| crystal | symmetry | case | experimental value | functional | remark | result |
|---|---|---|---|---|---|---|
| amorphous In<sub>2</sub>O<sub>3</sub> containing an O_i defect | - | charge -1, with O bonded to In at 2.13 Å, In at 2.19 Å, In at 2.39 Å, In at 2.39 Å | - | r2SCAN | a learned potential made the glass | Bader partial charge on that oxygen -1.06 e |
| gas-phase ion-pair formation e⁻ + GaMe(OSiH3) → Ga(OSiH3)⁺ + CH3⁻ + e⁻ | - | - | - | CCSD(T)//ωB97X-D3(BJ) | not checked against measurements | thermodynamic energy threshold E<sub>thr</sub> at 0 K 10.41 eV |
| amorphous SiO<sub>2</sub> with a surface OH density of 4.1 nm⁻² | - | surface O atom (bonded to H and Si, and to B of the adsorbate; donating an H bond to O; 0.2 Å below the adsorbate-free surface's top heavy atom) beside intact adsorbed BF3, areal coverage of 0.69 per square nanometer | - | HSE06 ΔSCF on r2SCAN+rVV10 geometries | its lab check passed, but had no case like this; one small patch, and a learned potential made the glass; the surface is metastable, as it has a lower form; at best metastable, as a reacted form is lower | O 1s XPS peak position on a binding-energy scale zeroed at the adsorbate-free surface's vacuum level and calibrated with one measured line 539.84 eV; O 1s CLS relative to the substrate component 1.67 eV |
| tetragonal Al<sub>3</sub>Zr (zirconium trialuminide) | I4/mmm | jump of one host Zr atom into a neighboring Zr vacancy, tetragonal D0_23 cell, hop length 4.09 Å, hop vector (0, 0, -0.24) in units of the lattice vectors a, b, c | - | RPBE | not checked against measurements; may depend on the cell's size; the crystal distorts easily, so it may depend on the cell; another atom leaves its site on the way | forward hop barrier 5.63 eV |
| reaction Co(EtCp)* + H* → Co* + EtCpH* on Al/Co-terminated CoAl(110) | - | EtCpH: 1-ethylcyclopentadiene | - | harmonic transition-state theory on optB88-vdW//rev-vdW-DF2 | the same calculation in rev-vdW-DF2 missed its lab check on barriers; the program warned about an electronic state; the saddle is only one stage's, and another may be higher; DFT didn't follow the whole path | log10 of the reverse reaction rate per site in s⁻¹ at unit coverages and 300 °C 4.0 |
| gaseous n-C4F9 | - | name: nonafluorobutyl radical | - | ωB97M-V without VV10//ωB97X-D3(BJ) | - | permanent electric dipole moment 0.50 D |
| oxygen vacancy defect in a monoclinic-phase ZrO<sub>2</sub>(010) capacitor with top and bottom TiN(001) electrodes and 5.5 more oxygen atoms per nm² | - | 2.0 Å from the outermost atomic plane of the electrode at interface 2, coordinated by 1 Ti and 2 Zr, 9.2×10¹³ cm⁻² | - | r2SCAN | one site in one model; the defect moves or rebonds away from this site | number of electrons transferred from the defect to the electrode (Bader) 0.99; minimum Ti–Zr separation across the vacancy 3.51 Å |
| Pca2₁ ZrO<sub>2</sub> with 3.12% C on the cation sites | - | zero stress, single Zr<sub>31</sub>CO<sub>64</sub> SQS, single domain, axis 1 ∥ long axis, axis 3 ∥ P (fluorite reference) | - | LDA | not checked against measurements | piezoelectric coefficient e<sub>33</sub> -1.38 C m⁻²; piezoelectric coefficient e<sub>31</sub> -0.98 C m⁻²; piezoelectric coefficient e<sub>32</sub> -1.44 C m⁻²; piezoelectric coefficient e<sub>15</sub> -0.14 C m⁻²; piezoelectric coefficient e<sub>24</sub> 0.66 C m⁻² |
| isolated neutral H–Li diatomic system | - | lowest-lying state found, central collision (b = 0), energy in the centre-of-mass frame | - | scalar-relativistic LDA | not checked against measurements | apsis of the collision at 1 eV 0.923 Å; apsis of the collision at 3 eV 0.823 Å; apsis of the collision at 10 eV 0.625 Å; apsis of the collision at 30 eV 0.3897 Å; apsis of the collision at 100 eV 0.1936 Å; apsis of the collision at 300 eV 0.0947 Å |
| Ce-substituted polar orthorhombic ZrO<sub>2</sub> (12.5% of cation sites) with plane-by-plane dopant filling of adjacent cation planes normal to the Pca2_1 c axis | - | relaxed lattice, Zr<sub>28</sub>Ce<sub>4</sub>O<sub>64</sub> simulation cell | - | HSE06 on r2SCAN+rVV10 geometries | not checked against measurements | theoretical energy gap (counting any defect levels) 3.87 eV |
| tetragonal CuAl<sub>2</sub> (copper dialuminide) | I4/mcm | H-N pair (interstitial H and interstitial N), theta phase, supercell of 96 atoms when defect-free | - | RPBE on rescaled r2SCAN geometries | not checked against measurements; only an order of magnitude, with no vibrational entropy | equilibrium log₁₀[c<sub>pair</sub>/(c<sub>1</sub> c<sub>2</sub>)] in dilute solution at 100 °C (c<sub>1</sub> and c<sub>2</sub> for unpaired atoms, all concentrations per host atom) 1.8; equilibrium log₁₀[c<sub>pair</sub>/(c<sub>1</sub> c<sub>2</sub>)] in dilute solution at 400 °C (c<sub>1</sub> and c<sub>2</sub> for unpaired atoms, all concentrations per host atom) 1.5 |
| gaseous GeMe3(NCO)⁺ | - | doublet, cation of: (isocyanato)trimethylgermane | - | ωB97X-D3(BJ) | - | max. Hirshfeld spin population per Me ligand 0.65; Hirshfeld spin population on the isocyanato ligand 0.12 |
| cubic MgO (magnesium oxide) | Fm-3m | Li<sub>Mg</sub> | MgO (Fm-3m): defect level above the valence band 0.6 eV (for Li, acceptor on Mg site, hole release energy), defect level above the valence band 0.69 eV (single crystal, for Li, acceptor, Li on Mg site, thermal activation energy, thermally stimulated depolarisation) | r2SCAN with HSE06 band edges + a polaron self-interaction correction | the host's gap may be too narrow; this method missed its lab check | (0/-1) thermodynamic transition level above the valence band edge 1.21 eV; (0/-1) thermodynamic transition level below the conduction band edge 5.32 eV |
| isolated neutral Sc–Te diatomic system | - | lowest state found, referenced to the free atoms | - | scalar-relativistic Hartree-Fock | not checked against measurements | interaction energy at a separation of 2 Å 2.739 eV; interaction energy at a separation of 2.2 Å -0.020 eV |
| hexagonal vanadium diboride | - | - | - | r2SCAN | not checked against measurements | S<sub>F</sub>, summed over both spins 42.1 Å⁻²; Fermi velocity averaged over the Fermi surface 5.64 ×10⁵ m/s; g(E<sub>F</sub>), electronic density of states per atom at the Fermi level 0.404 states/(eV atom) |
| amorphous In-Ga-Zn-O (In:Ga:Zn = 1:1:4) | - | Zn atom (bonded to 4 O; 3.13 Å from the defect) at interstitial H (charge +1; as a hydroxyl; nearest metals Zn at 2.4 Å, Ga at 2.5 Å, Zn at 2.7 Å, Zn at 2.7 Å and Zn at 2.7 Å) | - | HSE06 on r2SCAN geometries | such values missed their lab check; a learned potential made the glass; includes a lasting rearrangement of the glass | ⁶⁷Zn NQCC (C_Q) 32.8 MHz |